First-principles data

SiSn in P-3m1 | GW (G0W0@r²SCAN) (remark: doubtful) | calculated band gap 0.8 eV
monoclinic Sc$_6$CN$_2$ in C2/m | HSE06 | calculated band gap 0.0 eV
orthorhombic ordered GaAs$_{0.5}$Sb$_{0.5}$ in Amm2 | ωB97X | calculated band gap 4.3 eV; vs experiment: GaAs0.5Sb0.5 (alloy, F-43m): band gap = 0.81 eV
TiNb3Co8 in P3m1 | vdW-DF | calculated band gap 0.0 eV
rhombohedral Mg$_2$Fe$_3$Ga in R$\bar{3}$m | optB88-vdW+SOC | calculated band gap 0.0 eV
trigonal HfZrTiSe$_6$ in P312 | HSE06 | calculated band gap 0.7 eV
monoclinic V$_3$Si$_5$Ge in C2 | PBEsol | calculated band gap 0.0 eV
monoclinic Sr$_4$SbAsBr$_2$ in P2$_1$/m | HSEsol | calculated band gap 1.5 eV
cubic MnAu$_3$ in Pm$\bar{3}$m | PBEsol (remark: not the ground state) | calculated band gap 0.0 eV
V2CrRuN4 in P3m1, -3.6% uniaxial strain along [1-100] | LDA | calculated band gap 0.0 eV
CuV2O6 in P-1, +1% uniaxial strain along [001] | HSE06 | calculated band gap 3.5 eV
tetragonal TaMn$_3$Pd$_{12}$ in P4/mmm | PBEsol | calculated band gap 0.0 eV
HfZr4Se5Te5 in P3m1, on the lattice of HfTi4Se5Te5 | HSE06 | calculated band gap 0.0 eV
monoclinic Pt$_2$S$_2$SeTe in P2$_1$/m | optB88-vdW | calculated band gap 0.0 eV
BaPdSiGe2 in I4mm | PBEsol | calculated band gap 0.0 eV
cubic Cu$_6$SnO$_8$ in Fm$\bar{3}$m, under an applied pressure of 1.5 GPa | r2SCAN | calculated band gap 0.0 eV